* triclinic Ge2Si5 [P1, triclinic], Ge_{Si}× (site 9 of 10), supercell size: 28 atoms, chemical potential limit: Si-rich: DFT-LDA (remark: doubtful: it includes the strain energy of another functional's geometry) formation energy -0.06 eV
* orthorhombic ZrO2 [Pnma, orthorhombic], He_{i}×, supercell size: 24 atoms, chemical potential limit: O-rich: SevenNet-0 (machine-learned potential) (remark: doubtful) formation energy 0.04 eV
* monoclinic Ir2NiSi6 [C2/m, monoclinic], V_{Ni}×, 36-atom supercell, referenced to the pure elements: RPBE (remark: doubtful: it includes the strain energy of another functional's geometry) formation energy 2.29 eV
* TiB [Pnma], neutral Ti vacancy, 32-atom cell, Ti-rich: r2SCAN meta-GGA formation energy 5.23 eV
* trigonal ZrSnS3Se [P3m1, trigonal], Se_{Sn}×, 24-atom supercell, referenced to the pure elements: PET-MAD-S 1.6 (machine-learned potential) (remark: doubtful: it includes the strain energy of another functional's geometry) formation energy 2.09 eV
* orthorhombic LiMgN [Pnma, orthorhombic], V_{N}×, 24-atom supercell, referenced to the pure elements: DFT (PBEsol) formation energy 4.32 eV
* Hf2TiNb3N6 [P3m1], neutral N vacancy (site 5 of 6), 48-atom cell, from the pure elements: SevenNet-l3i5 (machine-learned potential) formation energy 2.92 eV
* monoclinic Sc4AlN5 [C2/m, monoclinic], V_{Sc}× (site 1 of 2), 30-atom supercell, referenced to the pure elements: DFT (PBEsol) (remark: doubtful) formation energy 9.40 eV
* VNbO4 [P-421m], neutral Nb vacancy, 24-atom cell, from the pure elements: DFT (PBEsol) formation energy 4.94 eV
* hexagonal delafossite CuScO2, V_{Cu}×, 32-atom supercell, referenced to the pure elements: DFT (PBE) formation energy 1.25 eV
* triclinic GaAl2P2As [P1, triclinic], V_{P}× (site 2 of 4), 24-atom supercell, referenced to the pure elements: DFT (PBE) formation energy 3.62 eV
* monoclinic LaLuTa2O8 [C2, monoclinic], La_{Ta}× (site 1 of 2), 24-atom supercell, referenced to the pure elements: DFT (PBEsol) formation energy 4.47 eV
* cubic Li3Ag [Fm-3m, cubic], Li_{Ag}×, supercell size: 32 atoms, chemical potential limit: Li-rich: r2SCAN meta-GGA formation energy 0.11 eV
* Sn3Si3N8 [P-6], neutral N vacancy (next to 1 Si), 28-atom cell, from the pure elements: r2SCAN meta-GGA (remark: doubtful: the cell's symmetry or starting geometry may have kept it from a lower structure) formation energy 1.88 eV
* orthorhombic CdZn3Sn2O8 [Imm2, orthorhombic], Sn_{i}×, 28-atom supercell, referenced to the pure elements: DFT (PBEsol) formation energy 3.84 eV
* beta-Si3N4 [P63/m, hexagonal], V_{N}× (site 2 of 2), supercell size: 28 atoms, chemical potential limit: Si-rich: PBE+D3 (remark: doubtful: it includes the strain energy of another functional's geometry) formation energy 3.79 eV
* Rh2O3 [R-3c], neutral O vacancy, 40-atom cell, Rh-rich: PET-OMat-S+D3(BJ) (machine-learned potential) formation energy 1.75 eV
* rhombohedral La2SbBi [R-3m, rhombohedral], Bi_{Sb}×, 28-atom supercell, referenced to the pure elements: MACE-MPA-0 (machine-learned potential) formation energy 0.43 eV
* orthorhombic PbSi3C4 [Pmm2, orthorhombic], V_{C}× (next to 2 Si), 32-atom supercell, referenced to the pure elements: DFT (PBEsol) formation energy 0.78 eV
* hexagonal TiN [P63/mmc, hexagonal], V_{Ti}×, supercell size: 48 atoms, chemical potential limit: N-rich: DFT (PBEsol) formation energy 1.06 eV
* tetragonal In2AsSb [P-4m2, tetragonal], V_{Sb}×, 32-atom supercell, referenced to the pure elements: DFT (PBEsol) (remark: doubtful: it includes the strain energy of another functional's geometry) formation energy 2.35 eV
* trigonal Hf2S3Se [P3m1, trigonal], S_{i}×, 24-atom supercell, referenced to the pure elements: MACE-MPA-0+D3(BJ) (machine-learned potential) formation energy 1.20 eV
* hexagonal WTiSe2Te2 [P-6m2, hexagonal], F_{i}×, 24-atom supercell, referenced to the pure elements: DFT-LDA (remark: doubtful: it includes the strain energy of another functional's geometry) formation energy -1.86 eV
* AlAs [Pa-3], neutral Al vacancy, 32-atom cell, Al-rich: DFT (PBEsol) formation energy 2.70 eV
* orthorhombic CdMgZn2Se2Te2 [Cmm2, orthorhombic], Mg_{Zn}×, 32-atom supercell, referenced to the pure elements: PET-OMat-S+D3(BJ) (machine-learned potential) formation energy -1.01 eV
* rhombohedral Li2TaNbO6 [R3, rhombohedral], Li_{Ta}×, 40-atom supercell, referenced to the pure elements: WC (remark: doubtful: it includes the strain energy of another functional's geometry) formation energy 13.67 eV
* hexagonal NbMoSe4 [P-6m2, hexagonal], Mo_{Se}× (next to 3 Mo), 24-atom supercell, referenced to the pure elements: MACE-MPA-0 (machine-learned potential) (remark: doubtful: it includes the strain energy of another functional's geometry) formation energy 3.53 eV
* trigonal Al4SeS3 [P3m1, trigonal], V_{Se}×, 32-atom supercell, referenced to the pure elements: PET-MAD-S 1.6+D3(BJ) (machine-learned potential) formation energy 3.27 eV
* hexagonal Mg3ZnIn2 [P-62m, hexagonal], H_{i}×, 36-atom supercell, referenced to the pure elements: DFT (PBEsol) (remark: doubtful: it includes the strain energy of another functional's geometry) formation energy 0.14 eV
* monoclinic In4GaP3As2 [Cm, monoclinic], P_{As}× (next to 4 In), 30-atom supercell, referenced to the pure elements: r2SCAN meta-GGA (remark: doubtful: it includes the strain energy of another functional's geometry) formation energy -0.07 eV
* Ga2AlN3 [P63mc], neutral H interstitial, 48-atom cell, from the pure elements: MACE-MPA-0 (machine-learned potential) formation energy 1.21 eV
* orthorhombic ThRu2B2 [Fddd, orthorhombic], B_{i}×, 30-atom supercell, referenced to the pure elements: DFT (PBEsol) formation energy 1.47 eV